When the reaction HfCl4 → HfCl3* + Cl* on a-InGaZnO4 with an OH site density of 6.9 sites/nm² (1.16 nm² surface unit cell, gas-phase pressure of 10 Pa) is calculated with transition-state theory on ωB97M-V//r²SCAN+rVV10 (remark: r2SCAN+rVV10 missed its lab check on sticking probabilities; a lower path may exist; an unconfirmed saddle; includes a rearrangement of the surface; one patch of a glass that a learned potential made; other bonds change too; the adsorbed molecule has a nearly broken bond; the slab has a lower form; with estimated vibrations), the activation energy of the reaction from the adsorbed state, from the local Arrhenius slope at 250 °C is 1.45 eV, the lg(k/s⁻¹) for the reaction starting from the adsorbed state, 250 °C is -1.2 and the log10 of forward reaction events per site per second at 250 °C, disregarding the reverse reaction is -1.2.

When CHNH(ads) → CH(ads) + NH(ads) on TaSi2(10-12) with Si termination is calculated with harmonic transition-state theory on r²SCAN+rVV10//rev-vdW-DF2 (remark: the same calculation in rev-vdW-DF2 missed its lab check on barriers), the log10 of the forward rate constant in s⁻¹ at 200 °C is 7.6, the log10 of the forward rate constant in s⁻¹ at 300 °C is 8.6 and the log10 of the forward rate constant in s⁻¹ at 400 °C is 9.3.